Computed values

crystal & space group & system & theory & remark & net spin moment [μ_B/atom] \\
\hline
Hf₅MnFe₄ (110) & P4/mmm & slab thickness = 8.8 Å & r2SCAN+rVV10 & - & 0.57 \\
ScCrO4 & I41/amd & (110) surface, 7.2 Å film & r2SCAN meta-GGA & - & 0.17 \\
ScTiCu₄Ga₂ & P4/mmm & - & EV93 & - & 0.10 \\
Ir₄Rh₅Ni (110) & P4/mmm & slab thickness = 7.6 Å & DFT (PBEsol) & - & 0.00 \\
CuFeSb & - & (11-20)-oriented film, ca. 8 Å thick, outermost copper exchanged for silver & DFT (PBEsol) & - & 0.73 \\
HfIrCoIn & F-43m & - & TASK & - & 0.27 \\
CrSn2 & Fddd & - & DFT (PBEsol) & not the ground state & 0.93 \\
GdCuO₂ (11-20) & R-3m & slab thickness = 5.4 Å & PBEsol+SOC & - & 1.74 \\
UV₂O₆ & P-31m & - & r2SCAN meta-GGA & - & 0.44 \\
YbFe4Ge2 & P42/mnm & (100) surface, 10.6 Å film & r2SCAN meta-GGA & 4f moments left out & 1.22 \\
MnIr2Ni6 & P-1 & (001) surface, 10.8 Å film & r2SCAN meta-GGA & not the ground state & 1.01 \\
PuIn & P4/mmm & - & PBEsol+SOC & - & 2.60 \\
nickel molybdate (110) & Cmcm & slab thickness = 9.4 Å & r2SCAN+rVV10 & doubtful: the run may have ended in a false, metastable or unconverged electronic or spin state & 0.50 \\
åkermanite-type Sr₂CuSi₂O₇ & - & - & HSE06 hybrid DFT & - & 0.08 \\
Mn₂Ga₂Si & - & (0001)-oriented film, thickness t ≈ 10 Å (ordered-cell indices), In substitution at the outermost Ga sites & HSE06 hybrid DFT & - & 1.40 \\
TmPtP & P-6m2 & - & OFR2 & - & 0.49 \\